First-principles data

## MnPd2O6 (P-31m), sheet, 2 layers
HSE12 results
electron effective mass m*: 0.82 m₀

## Cs2K2OsO4 (C2/m)
r2SCAN+D3(BJ) results
electron effective mass m*: 2.07 m₀

## Pt3NiO8 (R-3m), sheet, 1 layer
HISS results
electron effective mass m*: 2.68 m₀

## LiBaInCl6 (P312)
DFT (r2SCAN) results
electron effective mass m*: 0.74 m₀

## BaAl2S4 (P4/nbm)
mBEEF results
electron effective mass m*: 0.70 m₀

## Rb2Cd2SSe2 (C2/m)
DFT (PBEsol) results
electron effective mass m*: 0.20 m₀

## CsRbAu2O2 (Immm)
DFT (r2SCAN) results
electron effective mass m*: 0.35 m₀

## CaCdV2O7 (C2)
LDA+U results
remark: doubtful
electron effective mass m*: 1.92 m₀

## Sr3CoC3P2N (Pm)
hybrid DFT (HSE06) results
electron effective mass m*: 1.82 m₀

## MgBrAt (C2/m)
LDA (VWN) results
electron effective mass m*: 0.20 m₀

## Cs4PbGe3Sb4 (Cm)
DFT (PBEsol) results
remark: doubtful: the gap is so narrow that the bands may be inverted
electron effective mass m*: 0.21 m₀

## AlGeTe3 (P-31m), 2D sheet, 1-layer slab
r2SCAN+D3(BJ) results
electron effective mass m*: 0.26 m₀

## Te2As2S (R-3m)
DFT (LDA) results
electron effective mass m*: 0.09 m₀

## In2Ga3P3S3 (Pmm2)
DFT (PBEsol) results
electron effective mass m*: 0.15 m₀

## Zn2ZrSn3O10 (Cm)
DFT (r2SCAN) results
electron effective mass m*: 0.33 m₀

## Mg4TaNbO9 (P3c1)
DFT (PBEsol) results
electron effective mass m*: 1.35 m₀